DFT results

hydrogen interstitial in low-density a-InGaZnO4 with a density of 4.75 g cm⁻³, mean over samples / HSE06 + transition-state theory with r2SCAN prefactors (remark: a learned potential made the glass; the activation energy is too high, to judge by measurements) / log10 diffusion coefficient (cm²/s) of the defect with charge +1 at T = 100 °C: -21.8 / log10 diffusion coefficient (cm²/s) of the defect with charge +1 at T = 200 °C: -17.5 / log10 diffusion coefficient (cm²/s) of the defect with charge +1 at T = 300 °C: -14.7 / log10 diffusion coefficient (cm²/s) of the defect with charge +1 at T = 400 °C: -12.8